Formula & Symmetry & Case & Functional & Remark & Result \\
\hline
ilmenite-type CaPbO$_{3}$ & No. 148 & - & MACE-MPA-0+D3(BJ) (machine-learned potential) & - & bulk elastic modulus 114 GPa \\
CV2 & P-3m1 & +2% uniaxial strain along [0001] & HSE12 & - & frequency of the lowest Γ-point optical mode (negative values denote imaginary frequencies) 174.4 cm^-1 \\
Ca$_{3}$As$_{2}$ & No. 164 & - & PBEsol & - & bulk elastic modulus 33 GPa \\
Ga5As4Sb & Imm2 & - & PBEsol & without LO-TO splitting & highest phonon wavenumber at q = 0 (without LO–TO splitting) 260 cm^-1 \\
WVTe$_{4}$ & No. 160 & with the lattice vectors of WMoTe$_{4}$ & r2SCAN+rVV10 & - & magnetization M 0.17 Bohr magnetons per atom \\
ZrTiHf$_{2}$O$_{8}$ & No. 71 & - & HSE06 & - & calculated VBM–CBM gap 4.19 eV \\
AuGeAs2 & C2/m & +0.75% biaxial strain in the (010) plane & PBEsol & without LO-TO splitting & highest phonon wavenumber at q = 0 (without LO–TO splitting) 229 cm^-1 \\
RbCdCl$_{3}$ & No. 194 & biaxially strained by -0.75% in the (10$\bar{1}$0) plane & PBEsol & - & E$_{strained}$ − E$_{unstrained}$ 0.347 meV/atom; mean in-plane stress (negative in compression) -0.265 GPa \\